With optB88-vdW//rev-vdW-DF2, we obtain for the reaction (CH3)2NNH2* → CH3N(CH2)NH2* + H* on Ir(111) precovered with 1.9 (MeCp) per nm² (1.61 nm² cell) (remark: the same calculation in rev-vdW-DF2 missed its lab check on clean surfaces' barriers; any barrier to entering the layer is left out) a transition-state energy referenced to the vapor-phase reactant of -0.51 eV.
Calculations on the reaction Rh(CH2CHCHCH2)(Cp)* → Rh(Cp)* + CH2CHCHCH2* on Rh(111) precovered with 1.9 (Cp) per nm² (1.57 nm² cell) with optB88-vdW//rev-vdW-DF2 (remark: the same calculation in rev-vdW-DF2 missed its lab check on clean surfaces' barriers; the barrier may be too high, as the path starts above the reactants' lowest state; DFT didn't follow the whole path) yield a transition-state energy referenced to the vapor-phase reactant of -0.35 eV.
With r²SCAN+rVV10//rev-vdW-DF2, we obtain for the reaction H2O* → OH* + H* on Mo(110) precovered with 3.6 PF3 per nm² (1.12 nm² cell) (remark: the same calculation in rev-vdW-DF2 missed its lab check on clean surfaces' barriers; any barrier to entering the layer is left out) a transition-state energy referenced to the vapor-phase reactant of -0.53 eV.
With optB88-vdW//rev-vdW-DF2, we obtain for the reaction Ru(dmbd)(CO)3* → Ru(CH3C(CH2)C(CH2)CH2)(CO)3* + H* on Ru(10-15) (dmbd: 2,3-dimethylbutadiene) (remark: the same calculation in rev-vdW-DF2 missed its lab check; it probably has a faster way to split) a transition-state energy referenced to the vapor-phase reactant of -4.12 eV.
With r²SCAN+rVV10//rev-vdW-DF2, we obtain for H abstraction from adsorbed SiH3N(C(CH3)(NCH(CH3)2))(CH(CH3)2) to give adsorbed SiH2N(C(CH3)(NCH(CH3)2))(CH(CH3)2) and adsorbed H on the Ni/Si-terminated NiSi(010) surface (axes b < a < c) (remark: the same calculation in rev-vdW-DF2 missed its lab check) a transition-state energy referenced to the vapor-phase reactant of -2.65 eV.
Calculations on the reaction SiH3CH3* → SiH2CH3* + H* on Si-terminated CoSi2(111) precovered with 4.0 (Cp) per nm² (1.49 nm² cell) with RPBE//rev-vdW-DF2 (remark: the layer has a lower arrangement that the search missed; the barrier may be too high, as the path starts above the reactants' lowest state; the saddle is mainly another motion than the bond's breaking) yield a transition-state energy referenced to the vapor-phase reactant of 2.09 eV.